First-principles data

crystal; space group; system; method; remark; result
BaAgAlAs2; Cccm; -; HSE; -; "highest vibration at Γ, without the longitudinal shift, in HSE06 371 cm⁻¹; strength of the strongest infrared line in HSE06 531 km/mol per formula unit; strength per volume of all the infrared lines in HSE06 13.08 km/mol per Å³; share of the strongest infrared line in the strength of all, in HSE06 33 %; frequency of the strongest infrared line in HSE06 256 cm⁻¹"
NbWO₄; I4̄m2; -; a learned potential, on a structure that the potential relaxed and DFT didn't; -; "volume by a learned potential, on a structure that it relaxed and DFT didn't 11.10 Å³ per atom; formation energy by a learned potential, on a structure that it relaxed and DFT didn't -2.277 eV per atom; energy above rivals by a learned potential, on a structure that it relaxed and DFT didn't 160 meV per atom"
W₅MoTe₁₂; P6̄2m; -; HSE; -; volume 27.1 Å³ per atom
Zr₄O₅N₂; Aea2; -; HSE; -; calculated least direct gap 3.95 eV
MgHg3As16; P1; temperature: 300; derived from AMSET without the carriers' screening of phonons (r²SCAN's bands fitted to HSE06's, with spin-orbit coupling), and from the phonons' Boltzmann equation (r²SCAN); -; peak figure of merit with electrons at 600 K for the lattice scaled from 300 K 1.78
Na₄Tl₄Al₆Si₆O₂₄BrF; P23; temperature: 300; Boltzmann equation in the hybrid HSE06; -; "mean lattice thermal conductivity at 300 K by the Boltzmann equation in HSE06 1.18 W/(m K); lattice thermal conductivity in its worst direction at 300 K by the Boltzmann equation in HSE06 1.18 W/(m K); ratio of the best direction's lattice thermal conductivity to the worst's at 300 K by the Boltzmann equation in HSE06 1.00; mean width of the phonons, as a share of their frequency, in HSE06 at 300 K 5.0 %; share of the lattice thermal conductivity that is tunnelling between modes in HSE06 at 300 K 52 %"
Cs₅NiO₄; P2₁/c; -; r²SCAN+U; the magnetic order is undecided; net magnetic moment 0.30 μB per atom
mattagamite (CoTe₂); -; (120) surface plane; r²SCAN; -; surface energy 0.44 J/m²
Ge₂TeSe₂; P4/nmm; -; r²SCAN, from the optical spectrum; -; plasma energy of the free electrons 4.21 eV
rhombohedral perovskite HgTiO₃; R3c; -; G0W0 from r²SCAN (with r²SCAN's spin-orbit coupling added); -; "calculated least direct gap by G0W0 with spin-orbit coupling 2.57 eV; calculated excess of the least direct gap over the band gap by G0W0 with spin-orbit coupling 0.00 eV"
MgTiB4; Pmmm; (001) surface; r²SCAN; -; surface energy 2.87 J/m²
HfTa₂Nb₄; I4/mmm; -; r²SCAN; -; "logarithmic mean energy of the phonons that couple in r2SCAN 10.9 meV; London penetration depth without defects in r2SCAN 50 nm; coherence length without defects in r2SCAN 10 nm; spread of the superconducting gap over the Fermi surface in r2SCAN 23 %; product of λ and the phonons' mean square energy in r2SCAN 304 meV²; depairing current density without defects 380 MA/cm²"
Sr₄TiTa₃O₁₂; P4/mcc; -; r²SCAN; -; "density 7.32 g/cm³; energy above competing phases 31 meV/atom; cohesive energy 6.73 eV/atom; states at Fermi level 0.17 per eV per atom"
rock-salt InSe; -; -; r²SCAN; -; "spin polarisation of the current, negative for the minority spin 0.00 %; lowest plasma frequency of any direction 6.53 eV; highest plasma frequency of any direction 6.53 eV; resistivity times mean free path 10.9 10⁻¹⁶ Ω m²; resistivity times mean free path, along the best axis 10.9 10⁻¹⁶ Ω m²; resistivity times mean free path, along the worst axis 10.9 10⁻¹⁶ Ω m²"
SrPbHf2O6; Pmn21; -; r²SCAN; -; net magnetic moment 0.00 μB per atom
LiTiRhSi; F4̄3m; -; r²SCAN; -; "shear modulus 92 GPa; Young's modulus 232 GPa"